{"formula": "low-density a-InGaZnO4 (ρ = 4.75 g/cm³)", "case": "O atom (bonded to 1 In, 1 Ga and 1 Zn; to 1 In and 2 Ga without the defect; 3.78 Å from the defect) at interstitial H (charge -1; as a hydroxyl; nearest metals Zn at 2.3 Å, Ga at 2.3 Å, In at 2.6 Å, In at 2.8 Å and In at 2.8 Å)", "xc": "r2SCAN", "remark": "such values missed their lab check; a learned potential made the glass; it may ionize in a larger cell; metals trap two of the electrons, and in HSE06 such forms are almost never as stable as charge +1; includes a lasting rearrangement of the glass", "C_Q(¹⁷O) [MHz]": 5.14, "quadrupole asymmetry parameter η": 0.48}